Formula  Symmetry  Case  Method  Remark  Result
Pt3Au  Pmmm  neutral antisite Au on the Pt sublattice (Au_Pt) (next to 2 Au and 10 Pt), 32-atom cell  r²SCAN  -  density of electronic states g(E) within roughly 0.4 eV on either side of the Fermi level 1.116 states/eV per atom
ZrNbSi2As2  P4mm  -  MS-B86bl  -  density of electronic states g(E) within roughly 0.4 eV on either side of the Fermi level 0.273 states/eV per atom
MgMo2Si2  P4/mbm  neutral O interstitial (O_i), 30-atom cell  GGA-PBEsol  -  density of electronic states g(E) within roughly 0.4 eV on either side of the Fermi level 0.331 states/eV per atom
Hf4PtAu7Al4  Imm2  middle pair  HSE  -  density of electronic states g(E) within roughly 0.4 eV on either side of the Fermi level 0.225 states/eV per atom
Ba2Zn3In4Sn  P-4m2  Sr substituting for Ba, 10% Sr  rMS-RPBEl  -  density of electronic states g(E) within roughly 0.4 eV on either side of the Fermi level 0.388 states/eV per atom
Nb4Pd4SiGe3  Pm  -  GGA-PBEsol  -  density of electronic states g(E) within roughly 0.4 eV on either side of the Fermi level 0.589 states/eV per atom; E_mix (ref. NbPdSi and NbPdGe, both Pnma) -0.646 meV/atom
MgIrP  P21/c  Pt-on-Ir substitution (Pt_Ir), 25% Pt  r²SCAN  -  density of electronic states g(E) within roughly 0.4 eV on either side of the Fermi level 0.233 states/eV per atom
TaW2SnS8  Cm  -  r2SCAN+SOC  -  density of electronic states g(E) within roughly 0.4 eV on either side of the Fermi level 0.256 states/eV per atom
TaRh2Al  I4/mmm  neutral antisite Al on the Rh sublattice (Al_Rh), 32-atom cell  WC  -  density of electronic states g(E) within roughly 0.4 eV on either side of the Fermi level 0.550 states/eV per atom
L12 MnPt3  Pm-3m  Ti-on-Mn substitution (Ti_Mn), 1 in 8  GGA-PBEsol  doubtful  density of electronic states g(E) within roughly 0.4 eV on either side of the Fermi level 0.748 states/eV per atom
ZrPtAl  P-62c  -  TM  doubtful: the average over energy may be far from the value at the Fermi level itself, and can even change the other way  density of electronic states g(E) within roughly 0.4 eV on either side of the Fermi level 0.465 states/eV per atom
CuAl2O4 spinel  -  -  AM05  -  density of electronic states g(E) within roughly 0.4 eV on either side of the Fermi level 0.488 states/eV per atom; spin polarization near the Fermi level -68.56 %; max. atomic spin moment m_s 0.624 μ_B
Sc2Rh5P2  P4/mmm  neutral antisite P on the Rh sublattice (P_Rh) (14-fold site), 36-atom cell  HSE  -  density of electronic states g(E) within roughly 0.4 eV on either side of the Fermi level 0.303 states/eV per atom
ScFeSi  P4/nmm  neutral Sc monovacancy (V_Sc), 24-atom cell  HSE  -  density of electronic states g(E) within roughly 0.4 eV on either side of the Fermi level 0.399 states/eV per atom
CaPtSi  P213  Ga-on-Si substitution (Ga_Si), 1 in 16  LDA  -  density of electronic states g(E) within roughly 0.4 eV on either side of the Fermi level 0.311 states/eV per atom
W4Mo5  I4/mmm  -  r²SCAN  -  density of electronic states g(E) within roughly 0.4 eV on either side of the Fermi level 0.522 states/eV per atom